| Crystal | Space group | Case | Method | Cell parameter a [Å] | Length of lattice vector b [Å] | Unit cell dimension c [Å] | Mass per unit volume [g/cm³] | Average nearest-neighbor distance ⟨d_NN⟩ [Å] | Shortest Zr–X distance (X in the first shell) [Å] |
|---|---|---|---|---|---|---|---|---|---|
| HfNi4Si4Zr | Cmmm, no. 65 | -0.5% uniaxial deformation along [010] | DFT (PBEsol) | 5.276 | 9.565 | 5.274 | 7.696 | 2.367 | 2.876 |